{"formula": "a-Si3N4 with 4.3 NH2/nm² and 4.3 NH/nm²", "case": "reaction N-H* + AlMe2(OiPr) → N-AlMe2* + iPrOH (AlMe2(OiPr) = isopropoxodimethylaluminium), slab cell with a surface area of 1.16 nm²", "xc": "r2SCAN+rVV10", "remark": "one patch of a glass that a learned potential made; the slab has a lower form", "TS imaginary frequency (lower bound) [cm⁻¹]": 987, "ZPE correction to E_TS (reference: separated reactants) [eV]": -0.02}
{"formula": "amorphous SiO2 with 4.1 × 10¹⁴ F atoms/cm²", "case": "etch step (*O)SiF3 + CF2(g) → SiF3-CF2-*O (CF2 inserting into the Si-O back bond; once the site has reacted with 1 HF), at a site with one Si that starts bonded to F at 1.56, F at 1.57, F at 1.57 and O at 1.61 Å, whose 1.61 Å bond breaks, 1.45 nm² cell", "xc": "r2SCAN+rVV10", "remark": "one patch of a glass that a learned potential made; one site of one small amorphous model; the surface is metastable, as it has a lower form; so low a frequency is only rough", "lower limit of the transition-state imaginary vibrational frequency [cm⁻¹]": 35}
{"formula": "chlorinated (0001) face of α-phase Al2O3 with surface densities of 5.1 nm⁻² for terminal Cl and 5.1 nm⁻² for μ-OH", "case": "etch step *AlCl + *O + HF(g) + HF(g) → *AlCl-F + *O-H + HF(g) (HF splitting its H-F bond over AlCl and O, with a second HF as the proton's relay), 1.37 nm² slab model", "xc": "r2SCAN+rVV10", "remark": "the saddle covers only a later part of the step; so low a frequency is only rough", "lower limit of the transition-state imaginary vibrational frequency [cm⁻¹]": 137}
{"formula": "(110)-oriented silicon in which every top surface atom carries one H atom", "case": "etch step (*Si)(*SiH)SiF2 + H2O(g) → (*SiH)SiF2(OH) + *SiH (H2O breaking the Si-Si back bond; once the site has reacted with 1 HF), 1.25 nm² slab model", "xc": "r2SCAN+rVV10", "remark": "so low a frequency is only rough", "lower limit of the transition-state imaginary vibrational frequency [cm⁻¹]": 140}
{"formula": "clean Si(001)-(2×1) surface with Sb as the topmost atomic layer", "case": "reaction Ge (adatom) + Sb (top layer) → Ge (top layer) + Sb (adatom) (an adatom's exchange into the top layer), lateral cell area of 2.36 nm²", "xc": "r2SCAN+rVV10", "lower limit of the transition-state imaginary frequency [cm⁻¹]": 49}
{"formula": "fluorinated rutile GeO2(110), with 5.6 terminal F and 5.6 bridging F per nm²", "case": "etch step *GeF2 + HCl(g) → *GeF2-Cl + H (on 1 O) (HCl splitting its H-Cl bond), at a site with one Ge that starts bonded to O at 1.84, O at 1.84, O at 1.86, O at 1.86, F at 1.92 and F at 1.92 Å, 1.07 nm² cell", "xc": "r2SCAN+rVV10", "remark": "sensitive to the slab's thickness; so low a frequency is only rough", "lower limit of the transition-state imaginary vibrational frequency [cm⁻¹]": 145}
{"formula": "(2×1) Ge(100) with one hydrogen atom chemisorbed on each atom of the surface dimers", "case": "etch step (*Ge)2(*GeH)GeF + HF(g) + H2O(g) → (*Ge)2GeF2 + *GeH2 + H2O(g) (HF breaking the Ge-Ge dimer bond, with H2O as the proton's relay), 1.28 nm² slab model", "xc": "r2SCAN+rVV10", "remark": "so low a frequency is only rough", "lower limit of the transition-state imaginary vibrational frequency [cm⁻¹]": 111}
{"formula": "clean (111) surface of copper", "case": "reaction C4H9S* → C4H8 + SH* at a full inhibitor layer of butanethiol (bound by BuSH → C4H9S* + ½ H2; 6.1 per nm²), slab cell with a surface area of 1.48 nm²", "xc": "r2SCAN+rVV10", "remark": "its electronic state is in doubt", "TS imaginary frequency (lower bound) [cm⁻¹]": 678}
{"formula": "H-covered Si0.5Ge0.5(100) surface (2×1, 1 H on each dimer atom)", "case": "etch step (*Si)2(*SiH)Ge(OH) + H2O(g) → (*Si)2Ge(OH)2 + *SiH2 (H2O breaking the Ge-Si dimer bond), reacting Ge: initial d(Ge-O) = 1.81 Å, d(Ge-Si) = 2.40, 2.42, 2.46 Å, 2.46 Å bond broken, 1.22 nm² supercell", "xc": "r2SCAN+rVV10", "remark": "one random arrangement of the alloy; so low a frequency is only rough", "lower limit of the transition-state imaginary vibrational frequency [cm⁻¹]": 163}
{"formula": "(OH + H)/AlN(10-10) (1 OH per top Al site, 1 H per top N site)", "case": "etch step *Al + *OH + HCl(g) → *Al-Cl + H2O(g) (HCl turning OH into H2O), 0.93 nm² slab model", "xc": "r2SCAN+rVV10", "remark": "the saddle covers only a later part of the step; the surface is metastable, as it has a lower form; so low a frequency is only rough", "lower limit of the transition-state imaginary vibrational frequency [cm⁻¹]": 135}
{"formula": "pristine MgO(100)", "case": "etch step SOCl2(g) → Cl (on 1 Mg) + SOCl (on 2 Mg and 1 O) (SOCl2 breaking its S-Cl bond), 1.41 nm² slab model", "xc": "r2SCAN+rVV10", "remark": "so low a frequency is only rough", "lower limit of the transition-state imaginary vibrational frequency [cm⁻¹]": 99}
{"formula": "TiN(111), with a full layer of F in the places of the next N", "case": "reaction F* + SiMe3(NMe2) → NMe2* + SiMe3F (SiMe3(NMe2) = (dimethylamino)trimethylsilane), 0.93 nm² cell", "xc": "r2SCAN+rVV10", "remark": "a structure isn't fully relaxed", "TS imaginary frequency (lower bound) [cm⁻¹]": 125, "ZPE correction to E_TS (reference: separated reactants) [eV]": 0.12}